formula	symmetry	system	theory	remark	result
PdSi	Pnma, #62	unsupported (100) film with a thickness of 1.12 nm, made, 16 atomic layers, both faces Si-terminated and cut 0.97 Å above the next Pd layer	PBEsol on rescaled r²SCAN geometries	not checked against measurements	energy per atom relative to the bulk crystal at 0 K 0.295 eV atom⁻¹; surface excess energy based on nominal area at 0 K 1.80 J/m^2
an extra Rh atom in amorphous Nb2O5	-	charge 0, mean over cells' lowest sites	DD-PBE0 on r²SCAN geometries	not checked against measurements; a learned potential made the glass; an electronic state is unsure; the glass settled further in some cells	solution energy relative to a free Rh atom -2.75 eV
a single Co adatom at a close-packed step of Ni(100)	-	-	RPBE	the same calculation in r2SCAN+rVV10 missed its lab check on metal adatoms	adsorption energy of the adatom attached to the step from the lower terrace, free-atom reference (negative = bound) -3.907 eV
CH3OH* → CH3O* + H* on Ru(0001) precovered with 9.8 CO/nm²	-	1.02 nm² cell	harmonic transition-state theory on optB88-vdW//rev-vdW-DF2	the same calculation in rev-vdW-DF2 missed its lab check on clean surfaces' barriers; the barrier may be too high, as the path starts above the reactants' lowest state	log10(kf/s⁻¹) at 200 °C 2.9; log10(kf/s⁻¹) at 300 °C 4.7; log10(kf/s⁻¹) at 400 °C 6.0; log10 of the backward rate constant in site⁻¹ s⁻¹ at 300 °C and unit coverages 0.6
lone Nb ad-atom directly on GaN(10-10), with no layer in between	-	-	r²SCAN+rVV10	this method missed its lab check on metal adatoms; one such structure, met by chance	adsorption energy referenced to the free atom, for the incorporated or reconstructed state -6.096 eV
RuF5 adsorbed on Ru/Si-terminated CsCl-type RuSi(110) precovered with 14.4 Si per nm²	-	0.97 nm² cell	rev-vdW-DF2	an adsorbed state may be short-lived; it may split as it lands	sum of net atomic Bader charges over the adsorbate -2.71 e; change in work function due to adsorption 1.71 eV; ω_max of the adsorbate (harmonic) 571 cm-1
initially bare monoclinic HfO2(-111), then modified (O replaced by 2 Cl: 5.3 per nm²)	-	recoil ejection of HfCl2 from the surface, kick along the outward normal to the group HfCl2 as a whole with ligands that it shared with its neighbours, which has 4 Hf-O and 2 Cl-Hf bonds to the surface and whose Hf lies 5.73 Å below the highest atom, 1.31 nm² cell at 0 K	DFT (r2SCAN)	not checked against measurements	unrelaxed binding energy of HfCl2 (cost of removal as a neutral unit, all atoms fixed) 18.16 eV
amorphous oxide of Ga and Zn in the atomic ratio 1:5	-	O atom (bonded to 1 Ga and 3 Zn; 3.22 Å from the defect) at interstitial H (charge -1; as a hydroxyl; nearest metals Zn at 2.3 Å, Zn at 2.5 Å, Zn at 2.8 Å, Zn at 3.0 Å and Zn at 3.4 Å)	DFT (r2SCAN)	not checked against measurements; a learned potential made the glass; metals trap two of the electrons, and in HSE06 such forms are almost never as stable as charge +1; includes a lasting rearrangement of the glass; without the cell's charged background, about 0.2 eV higher per unit of positive charge; with the core hole its sign may differ	O 1s XPS binding energy shift (initial-state approximation) referenced to the mean of all O sites in the defect-free film 0.20 eV; initial-state O 1s core-level binding energy shift relative to the same atom in the defect-free structure -0.02 eV